| Formula | Case | Theory | Remark | Result |
|---|---|---|---|---|
| α-quartz SiO2(0001) with 9.7 geminal silanols per nm², after 6.3 exchanges per nm² of OH for F | one impact of a neutral 50 eV Ar atom, incident along the normal, aimed at a point 0.1 Å from the highest Si atom, on a line that passes 1.10 Å from F 0.1 Å above the top and 1.50 Å from O 0.4 Å below the top, slab at 0 K, at the moment of the greatest force on the projectile | DFT-r2SCAN | not checked against measurements; one trajectory, not a mean | potential energy relative to the slab at rest and the projectile at infinity 18.68 eV |
| baddeleyite-type HfO$_2$ | S-vacancy pair (S$_{O}$–Vac$_{Hf}$), charge -1, spin 1/2, on the O site with 3 Hf at a mean 2.08 Å, about C1 symmetry, nucleus: O with 3 Hf at 2.03 to 2.18 Å, 5.01 Å from the atom with the most spin | DD-PBE0 on HSE06 geometries | this charge is never the stable one; the sign means little, as η is near 1 | ¹⁷O NQCC 0.79 MHz |